Calculated properties

- ZrI2 (#194): HSE06+D3 calculated E_gap 0.87 eV; vs experiment: ZrI2 (α (β-MoTe2 type), P21/m): band gap 0.1 eV (approximate, electrical)